Simulation summary

Calculations on a neutral platinum vacancy (next to 2 Ag and 10 Pt) in cubic AgPt7 (Fm-3m) (32-atom cell, Ag-rich) with r2SCAN meta-GGA yield an energy of formation of 1.09 eV.

Calculations on a (100) slab of Ag2Pd5Sc (about 8 Å thick ({110} on the underlying tetragonal axes)) with DFT (PBEsol) yield a calculated Eg of 0.00 eV.

Calculations on an orthorhombic AlScGe(010) slab (Cmcm) (4.9 Å film) with r2SCAN meta-GGA yield a surface formation energy of 1.28 J m-2.

Calculations on an orthorhombic ordered In0.4Al0.6Sb(010) slab (Imm2) (11.1 Å film) with r2SCAN+rVV10 yield an electron affinity of 4.09 eV.

With DFT (PBEsol), we obtain for rhombohedral GaInSc2O6 (R-3) a compression modulus of 146 GPa.

Calculations on a trigonal IrRu(10-10) slab (P-3m1) (7.0 Å film) with DFT (PBEsol) yield a work function of 5.26 eV.

With r2SCAN meta-GGA, we obtain for titanium on the scandium site in rhombohedral Co8Zr3Sc (R3m) (1 in 4) a substitution energy E_sub of 0.15 eV.

With rMS-RPBEl, we obtain for the (110) surface of LaNiBi (F-43m) (7.0 Å film) (remark: doubtful: it includes the strain energy of another functional's geometry) a surface formation energy of 0.91 J m-2.

Calculations on titanium on the calcium site in tetragonal Rh7ScCa2P3 (I-4m2) (1 in 4) with HSE06 hybrid DFT yield a substitution energy E_sub of 0.60 eV.

Calculations on neutral interstitial oxygen in monoclinic Pd6Sr2BSi (C2/m) (30-atom cell, from the pure elements) with BEEF-vdW (remark: doubtful: it includes the strain energy of another functional's geometry) yield an energy of formation of -1.95 eV.

Calculations on a rhombohedral ordered AlP0.5As0.5(11-20) slab (R-3m) (9.0 Å film) with SCAN+rVV10 yield a DOS near EF (about ±0.2 eV) of 0.122 states/eV per atom.

With r2SCAN meta-GGA, we obtain for lithium on the silicon site in tetragonal dizirconium silicide (I4/mcm) (1 in 8) a substitution energy E_sub of 3.51 eV.

With r2SCAN meta-GGA, we obtain for a neutral magnesium antisite on the zirconium site (next to 4 Mg, 2 Sc and 6 Zr) in orthorhombic Zr2ScMg (Pmm2) (32-atom cell, from the pure elements) an energy of formation of 0.27 eV.

With HISS, we obtain for an orthorhombic ordered PbSe0.4Te0.6(100) slab (Immm) (6.7 Å film) (remark: doubtful: the cells may differ in a second way, such as a distortion that only some of them made, so their differences needn't come from the stated change) a calculated lowest direct bandgap of 0.903 eV.

Calculations on a neutral B vacancy in Sc2Co6B (Fm-3m) (36-atom cell, from the pure elements) with r2SCAN meta-GGA yield an energy of formation of -1.27 eV.

With MACE-MPA-0 (machine-learned potential), we obtain for cubic RhLaBa2O6 (Fm-3m) a longitudinal sound velocity vl (polycrystalline) of 5.152 km s⁻¹, a polycrystalline shear wave velocity of 2.510 km s⁻¹ and a θD^el of 332.0 K.